At the LAK with a full core hole on r²SCAN geometries level, an O atom (neighbours Ga at 1.78 Å (which has 4 O), Ga at 1.95 Å (5 O), Ga at 1.96 Å (5 O)) in amorphous InGaZnO4 (cooled at 270 K/ps) (defect-free, quenched sample 7, 1 eV broadening, energy scale calibrated to ZnO's measured peak) (remark: not checked against measurements; a learned potential made the glass) shows an oxygen K-edge photoabsorption cross section at peak 1 of 4 of 1.14 Mb, a maximum cross-section σ_max of O K-edge absorption peak 2 of 4 of 0.78 Mb, a σ_peak (O K-edge XAS, peak 3 of 4) of 0.64 Mb and a cross section at the 4th of 4 maxima in the O K-edge XANES of 0.39 Mb.
According to r²SCAN with half a core hole, an O atom (neighbours Zn at 1.83 Å (which has 3 O), Zn at 2.07 Å (4 O), Zn at 2.08 Å (4 O), Zn at 2.09 Å (4 O); 2.38 Å from the defect) at an O vacancy (charge +2; the missing O was bonded to 1 In and 3 Zn; nearest metals Zn at 2.1 Å, Zn at 2.3 Å, In at 2.6 Å, Zn at 2.9 Å and Zn at 2.9 Å) in amorphous In-Zn mixed oxide with a molar In-to-Zn ratio of 1:2 (1 eV line broadening, absolute energy scale set by the measured peak of ZnO) (remark: not checked against measurements; a learned potential made the glass) has an oxygen K-edge photoabsorption cross section at peak 1 of 3 of 1.04 Mb, a maximum cross-section σ_max of O K-edge absorption peak 2 of 3 of 0.95 Mb and a σ_peak (O K-edge XAS, peak 3 of 3) of 0.63 Mb.
According to r²SCAN with a full core hole, an O atom (neighbours Ga at 1.81 Å (which has 4 O), Zn at 1.87 Å (3 O), Zn at 1.93 Å (4 O); 3.08 Å from the defect) at an O vacancy (charge +2; the missing O was bonded to 3 Ga; nearest metals Ga at 1.8 Å, Ga at 2.2 Å, Ga at 2.5 Å, Zn at 2.9 Å and Zn at 3.8 Å) in amorphous Ga-Zn mixed oxide with a molar Ga-to-Zn ratio of 1:1 (1 eV line broadening, absolute energy scale set by the measured peak of ZnO) (remark: not checked against measurements; a learned potential made the glass; includes a lasting rearrangement of the glass) has an oxygen K-edge photoabsorption cross section at peak 1 of 3 of 0.99 Mb, a maximum cross-section σ_max of O K-edge absorption peak 2 of 3 of 1.05 Mb and a σ_peak (O K-edge XAS, peak 3 of 3) of 0.50 Mb.